Calculated properties

ωB97M-V//r2SCAN+rVV10 gives aniline adsorbed on amorphous WO3, OH coverage 4.1 nm⁻² (native WOx model) (in-plane cell area 1.46 nm²) (remark: not checked against measurements; one patch of a glass that a learned potential made) an energy change on adsorption of the intact molecule (negative if bound) of -1.07 eV.
RPBE gives 5-atom Mn nucleus on a W(110) substrate (most stable cluster geometry obtained, surface reaction not included) (remark: the same calculation in r2SCAN+rVV10 missed its lab check) a −E_form per atom of the adsorbed cluster, relative to isolated adatoms (positive = stable) of 0.23 eV, an E_(N−1) + E1 − EN (adsorbed clusters and isolated adatom) of 0.41 eV, an average binding energy per atom of the supported cluster, free-atom reference (positive = bound) of 3.28 eV and an energy to split into supported clusters of 3 and 2 atoms of 0.49 eV.
ωB97X-D3(BJ) predicts that gaseous GeF2(NH2) (name: amidodifluorogermanium) has a charge on the Ge atom from Hirshfeld population analysis (HPA) of 0.51 e, a Hirshfeld net atomic charge on each fluorine of -0.24 e, a total Hirshfeld charge of the coordinated NH2 group of -0.03 e, an unpaired spin population on germanium from Hirshfeld analysis of 0.62, a Hirshfeld spin population ρ_spin of each F of 0.08 and a spin population of the amido fragment from Hirshfeld analysis of 0.22.
unimolecular rate theory on ωB97M(2)//PBE0-D3(BJ) gives gaseous tmeda (10 Pa in 100 Pa of N2, tmeda: tetramethylethylenediamine) (remark: the same calculation in ωB97M-V missed its lab check on main-group rates) an upper bound on the total one-step unimolecular decomposition rate constant, as log10(k/s⁻¹), at 100 °C of -21.5, an upper bound on the total one-step unimolecular decomposition rate constant, as log10(k/s⁻¹), at 200 °C of -12.5, an upper bound on the total one-step unimolecular decomposition rate constant, as log10(k/s⁻¹), at 300 °C of -6.6, an upper bound on the total one-step unimolecular decomposition rate constant, as log10(k/s⁻¹), at 400 °C of -2.4 and a temperature for an upper-limit total one-step unimolecular decomposition rate of 0.01 s⁻¹ of 415 °C.
harmonic transition-state theory on RPBE//rev-vdW-DF2 predicts that the reaction HCl* → Cl* + H* on Al/Sc-terminated Al3Sc(111) precovered with 8.6 Cl per nm² (slab cell with a surface area of 1.16 nm²) (remark: the reactant is unbound in this method, so this means little) has a log10(k1/s⁻¹), forward step, T = 200 °C of 5.1, a log10(k1/s⁻¹), forward step, T = 300 °C of 6.2 and a log10(k1/s⁻¹), forward step, T = 400 °C of 6.9.
r2SCAN on r2SCAN+rVV10 geometries gives an N atom (in C7H12HfN; bonded to 2 C and Hf; accepting an H bond from O) of the adsorbed product of the step O-Hf(C5H5)(NMe2)2* + H2 → O-HfH(C5H5)(NMe2)* + HNMe2 (earlier: HfCp(NMe2)3 binds at O-H and loses NMe2 as HNMe2) on SiO2(101) (α-cristobalite, single SiOH: 4.9 nm⁻²) (coverage = 0.61/nm2) (remark: the product may have lower forms) a N Bader charge (ground state) of -1.29 e, a QTAIM charge of N in the presence of the core hole, including the hole's charge of -1.20 e and a change in adsorbate Bader electron population from the ground state to the core-hole state (overestimates electron transfer) of 0.15.
transition-state theory on optB88-vdW//r2SCAN+rVV10 predicts that the reaction [C2H2N3]* + MoCl5 → Cl* + [C2H2N3]MoCl4 at a full inhibitor layer of 1,2,4-triazole (bound by triazole + NH2* → C2H2N3* + NH3; 3.4 per nm²) on a-Si3N4 surface bearing 4.3 NH2 groups and 4.3 NH groups per nm² (10 Pa gas pressure, 1.16 nm² cell) (remark: not checked against measurements; from a constrained structure, not a true saddle; its edge-sharing tetrahedra may be unusually reactive; one patch of a glass that a learned potential made; the slab has a lower form; with estimated vibrations) has an Arrhenius activation energy for reaction from the adsorbed state (400 °C) of 2.43 eV, a log10 of the first-order rate constant for reaction of the adsorbed species, in s⁻¹, at 400 °C of -5.0, a log10(k_−1/s⁻¹) for the reverse step at 400 °C of 2.1 and a log10 γ (γ = reaction probability per collision) at 400 °C of -12.6.
B3LYP-D4/C-PCM predicts that the fifth transition state in the aqueous cleavage of the Si-N bond of Si(NHSiH3)(NH2)2-NHSiH3 (a cluster model of silicon nitride) by acid hydrolysis with H3O⁺ (3 further explicit waters, etchant at 1 mol/L, associative path; at this point: Si-N breaks) has an interatomic distance r(Si-N) for the bond to the departing group of 2.508 angstrom and an imaginary-mode frequency νi (magnitude) of 140 1/cm.
r2SCAN gives Sc-doped wurtzite AlN with Sc on 16.7% of cation sites ((0001) layer biaxially strained by +1%, one Al40Sc8N48 quasirandom cell, no configurational averaging) (remark: the same calculation in r2SCAN+rVV10 missed its lab check) a thickness-mode electromechanical coupling coefficient kt² of 15.5 %.
r2SCAN+rVV10 on r2SCAN geometries gives an extra Y atom in amorphous SiO2 (charge +1, Fermi level at mid-gap, mean over cells' lowest sites) (remark: not checked against measurements; a learned potential made the glass) a formation energy with μ_Y = E(bulk Y) of -1.52 eV and an insertion energy relative to an isolated Y atom of -5.86 eV.
r2SCAN predicts that the Σ3 (110) twist grain boundary in rock-salt ZrN has a distance from the centre of the largest interstitial void to the nearest atomic nucleus of 2.54 angstrom.
HSE06 predicts that a Ce-for-In substitution in cubic In2O3 (24d site, 6-fold O coordination, mean distance 2.19 Å) (remark: a lower state may be missing; a further charge may be stable; not checked against measurements) has a max. stable charge state q of 1 e and a q_min (lowest stable charge state) of 0.00 e.
LDA gives zinc-doped Hf0.5Zr0.5O2, monoclinic P21/c polymorph, 3.12% cation-site substitution, 1.56% of O sites vacant as compensation (coherent with the (001) plane of the polar phase at +2% biaxial strain, in its own most stable orientation, one SQS supercell (Zr16Hf15ZnO63)) (remark: not checked against measurements) a shortest lattice parameter of the pseudocubic cell of 5.091 angstrom, an intermediate edge length of the pseudocubic cell of 5.095 angstrom and a maximum pseudocubic lattice parameter of 5.294 angstrom.
r2SCAN ΔSCF on r2SCAN+rVV10 geometries gives an N atom (bonded to 3 C, and to Al of the surface) of intact adsorbed NMe3 on clean α-Al2O3(0001) slab (coverage = 0.73/nm2) (remark: not checked against measurements) a core-level N 1s binding-energy shift (relative to N bonded to 3 C in gaseous NMe3) of 1.27 eV, an initial-state part of the N 1s shift (relative to N bonded to 3 C in gaseous NMe3) of 2.32 eV and a final-state (screening) part of the N 1s shift (relative to N bonded to 3 C in gaseous NMe3) of -1.05 eV.
r2SCAN predicts that the Ru vacancy on Al/Ru-terminated Os2Al3-type Ru2Al3(110) (ideal cut) (remark: not checked against measurements; a lower path may exist; uses lower magnetic states in which it wasn't relaxed; this ideal face wouldn't be stable in equilibrium) has a jump attempt frequency across [-110] in Vineyard's harmonic transition state theory of 58 THz and a magnitude of the imaginary frequency at the saddle point, across [-110] of 2.6 THz.
rev-vdW-DF2 on r2SCAN+rVV10 geometries gives Ir single atom on a free-standing 1H-MoTe2 monolayer with a single O-for-Te substitution in the top Te layer (remark: not checked against measurements; may not be converged) a trans-sheet penetration energy barrier measured from the deepest adsorption or binding site of 1.48 eV.
ωB97M-V//ωB97X-D3(BJ) predicts that gaseous CoCl(py) (name: chloro(pyridine)cobalt) (remark: not checked against measurements; a ground state's spin is unsure; spin-contaminated) has an adiabatic electron affinity Eea of 0.97 eV.
PBE0-D3(BJ)//ωB97X-D3(BJ) gives dissociative electron ionisation of an isolated SnH2I molecule giving neutral SnHI, H⁺ and 2 outgoing electrons (remark: not checked against measurements) a thermochemical onset at 0 K of 15.24 eV.
r2SCAN+rVV10 gives BuPO3H2 adsorbed on bare Co(0001) (coverage 0.68 per nm², intact) (remark: this method missed its lab check) an E_slab+ads − E_slab − E_ads,free of -1.75 eV.
r2SCAN-D4//ωB97X-D3(BJ) gives the gas-phase dissociative ionization e⁻ + S(OH)(OEt) → S(OEt)⁺ + OH + 2 e⁻ (remark: not checked against measurements) a thermochemical onset at 0 K of 11.50 eV.
LC-ωPBE-D3(BJ)/SMD//B3LYP-D4 predicts that aqueous-phase oxidation by peroxyacetic acid of the Si-Si bond in silicon modeled as a SiH2(OH)-SiH2OH cluster (stepwise oxidative pathway, 1 M etchant, 3 added explicit waters) (remark: this method missed its lab check; the change with temperature is unreliable) has a log10 k (Eyring, per bond, k in s⁻¹, 80 °C, 1 M etchant) of -1.8.
LAK on r2SCAN geometries gives an O atom (bonded to 1 In, 2 Ga and 1 Zn; to 1 In and 3 Ga without the defect; 2.85 Å from the defect) at interstitial H (charge +1; as a hydroxyl; nearest metals Zn at 2.5 Å, Zn at 2.6 Å, Ga at 2.7 Å, In at 2.7 Å and In at 2.9 Å) in amorphous In-Ga-Zn-O (In:Ga:Zn = 2:2:1) (remark: such values missed their lab check; a learned potential made the glass) a ¹⁷O NMR quadrupolar coupling parameter C_Q of 2.56 MHz.
r2SCAN+rVV10 predicts that ZrO2:In,Ta (12.5 and 12.5 cat%, respectively) in the monoclinic P21/c phase (zero stress, one Zr24In4Ta4O64 special quasirandom structure (SQS)) has an ECN of O of 3.4 and an average first-shell bond length of O of 2.130 angstrom.
HSE06 gives O_i in a supercell of m-HfO2(001) between TaC(001) electrode slabs (3.9 angstrom beneath interface no. 2 within the electrode, 7.5×10¹³ per square centimetre) (remark: one site in one model; only its sign was checked against measurements) an electron barrier shift (positive for an increase in effective work function) of -0.01 eV.